Pb4SnSeTe2S2 (space group Imm2) was studied in DFT-PBE (remark: doubtful: the cell and its end members may not have kept one structure), where its alloy formation enthalpy from the Imm2 parent compounds Pb4SnSeTe4 and Pb4SnSeS4 equals 35.03 meV atom⁻¹.
Within DFT-PBE, Pb4SnSeTe3S (space group Imm2) (remark: doubtful: the cell and its end members may not have kept one structure) is found to have an alloy formation enthalpy from the Imm2 parent compounds Pb4SnSeTe4 and Pb4SnSeS4 of 20.13 meV atom⁻¹.